1. LaOAt, Se substituting for O in a sheet, on 1 of 8 sublattice sites: r2SCAN meta-GGA electron affinity 2.91 eV
2. delta-Mn₂GeO₄: DFT (PBEsol) (remark: not the ground state) computed Eg 0.00 eV
3. Ga₃PAs₂(100) [C2], 11.8 Å slab: MS0 ionization potential (IP) 5.21 eV
4. Pb3SSe2 [P21/m], (010) surface, 6.4 Å film: DFT (PBEsol) computed Eg 0.50 eV
5. Nb2W2S5Se3 [Cm]: r2SCAN meta-GGA electronic density of states near the Fermi level (within about 0.4 eV) 0.362 states/eV per atom
6. AlBN₂(010) [Pc], 11.3 Å slab: r2SCAN meta-GGA surface energy σ 2.42 J/m^2
7. AuAsTe₄(010) [C2/m], 8.4 Å slab: BLYP (remark: doubtful: it includes the strain energy of another functional's geometry) surface energy σ 0.19 J/m^2
8. CdPbP₂ (cadmium lead phosphide) [I-42d]: HSEsol computed Eg 0.00 eV
9. V-Fe-Al compound V₄Fe₅Al [P4/mmm]: r²SCAN+rVV10 (remark: doubtful) magnetic moment 0.26 μB/atom
10. Sc-Co-Cu compound Sc₄CoCu₃ [P4/mmm], Zn substituting for Cu (site 1 of 2), on 1 of 12 sublattice sites: DFT (PBEsol) electronic density of states near the Fermi level (within about 0.4 eV) 0.775 states/eV per atom, spin polarization P close to the Fermi level -1.27 %, maximum local spin moment 0.537 Bohr magnetons
11. SbAsO₃ [P2₁/c], two-dimensional (2D) nanosheet, N = 2 layers: HSE06+D3 average distance from each atom to its closest neighbor 1.821 Å, distance between the outermost atomic planes 10.76 Å, average spacing between adjacent layers 6.670 Å
12. ZrP₂O₆F₂ [P-3m1], two-dimensional (2D) nanosheet, N = 2 layers: r²SCAN+D3(BJ)-ATM cleavage energy Ecl 0.24 J/m^2
13. Mg-Zr-Pd compound MgZrPd₂ [Cmcm]: EAM (force field) (remark: doubtful: it relaxed to a cell whose proportions differ from the given one's by over 8%) volume per atom 19.1 Å³ per atom
14. Sn-Pt-Al compound SnPt₇Al₄ [Cm], distant dopant pair: OFR2 (remark: doubtful: it includes the strain energy of another functional's geometry) E(pair) − E(isolated defects) 0.990 eV
15. Ba₄PI₅(100) [C2/m], 10.1 Å slab: DFT-LDA electron affinity 3.21 eV
16. Bi₂Sb₂SeTe₅ [Imm2]: r2SCAN meta-GGA volume per atom 32.4 Å³ per atom
17. MnAu3 [I4/mmm], (100) surface, 8.0 Å film: HSE06 hybrid DFT magnetic moment 1.18 μB/atom
18. PrCoGe (praseodymium cobalt germanide) [P4/nmm], (100) surface plane, 4.1 Å slab: DFT (PBEsol) surface energy σ 1.26 J/m^2
19. SnSi₃Ge₂C₂ [Pm]: r2SCAN meta-GGA (remark: doubtful: the cell and its end members may not have kept one structure) SnSi₅C₂–SnGe₅C₂ mixing energy (Pmm2 endmembers as reference) 34.29 meV atom⁻¹
20. Rh-In compound Rh₅In₆ [Immm], (001) surface plane, 6.8 Å slab: DFT (PBEsol) electronic density of states near the Fermi level (within about 0.2 eV) 0.471 states/eV per atom
21. Cs₄Sb₂O₅ [Cm]: MACE-MPA-0+D3(BJ) (machine-learned potential) volume per atom 27.3 Å³ per atom
22. Cs₂PbBr₄ (cesium lead bromide) [C2/m], (100) surface plane, 18.7 Å slab: DFT (PBEsol) surface energy σ 0.13 J/m^2
23. La₄AsTe₃(10-10) [R-3m], 3.8 Å slab: HSE06 hybrid DFT electronic density of states near the Fermi level (within about 0.2 eV) 0.624 states/eV per atom
24. K₂BeO₂ (potassium beryllium oxide) [P2₁/c], (010) surface plane, 11.5 Å slab: HSEsol computed Eg 3.17 eV
25. Co-Sn compound CoSn₂ [I4/mcm], Bi substituting for Co, on 1 of 8 sublattice sites: DFT (PBEsol) electronic density of states near the Fermi level (within about 0.4 eV) 0.630 states/eV per atom
26. Ta-Co-Al compound TaCoAl₅ [P4/mmm]: vdW-DF-cx electronic density of states near the Fermi level (within about 0.4 eV) 0.478 states/eV per atom
27. Ti-Fe-In compound Ti₆FeIn₂ [P-62m]: DFT-LDA electronic density of states near the Fermi level (within about 0.4 eV) 1.281 states/eV per atom
28. Mg₂La₂N₂SO [Pm]: AM05 (remark: doubtful: it includes the strain energy of another functional's geometry) MgLaNO–MgLaNS mixing energy (Pmc21 endmembers as reference) 64.57 meV atom⁻¹
29. Rb₂KCu₃As₂ (rubidium potassium copper arsenide) [R-3m]: PET-OMAD-S (machine-learned potential) C44 7.52 GPa, isotropic Poisson ratio (VRH) 0.372, longitudinal wave velocity of the polycrystalline aggregate 2.653 km/s, polycrystalline transverse sound velocity 1.196 km/s, Debye temperature from elastic wave velocities 135.9 K
30. W-Ni compound WNi₂ [Immm], (110) surface plane, 10.6 Å slab: WC WF 4.93 eV
31. Zn₆S₅Se [P31m], neutral Zn vacancy (site 2 of 3), supercell size: 36 atoms: r2SCAN meta-GGA (remark: doubtful: the moment doesn't fit the electron count, so bands are partly filled on this k-mesh) computed largest gap near EF 2.428 eV, computed E_gap (HOMO-LUMO) 0.000 eV
32. NbPo₂H [R3m], two-dimensional (2D) nanosheet, N = 2 layers: r²SCAN+D3(BJ) computed lowest direct bandgap 1.526 eV